- Cd2Al3GaS8 in No. 5: r2SCAN enthalpy of mixing ΔH_mix from the I-4 end members CdGa2S4 and CdAl2S4 0.517 meV per atom